First-principles data

[GGA-PBEsol] Ge3Sn4Si (Cm): mixing enthalpy with respect to Cm Ge3Si5 and Cm Ge3Sn5 = 23.59 meV atom⁻¹